| Compound | Space group | System | Method | Result |
|---|---|---|---|---|
| Pd2SnTi | I4/mmm | (100) facet, 6.4 Å film | r2SCAN+D3(BJ)-ATM | surface energy σ 1.77 J m⁻² |
| ThFe2Ge2 | I4/mmm | (101) surface, 11.3 Å film | rVV10 | average DOS within approximately ±0.2 eV of the Fermi level 0.908 states/eV per atom; spin polarization near the Fermi level -27.26 %; maximum local spin moment 2.004 Bohr magnetons |
| FeGa3 (iron trigallide) | P42/mnm | iridium incorporated on the iron sublattice, 1 in 8 | PBEsol+DMFT | largest screened d-shell local moment in the paramagnetic phase 0.246 Bohr magnetons; largest unscreened (instantaneous) d-shell local moment 1.659 Bohr magnetons |
| Nb2RhCo2 | P4/mbm | (100) surface, 6.7 Å film | DFT-HSE06 | work function 3.98 eV |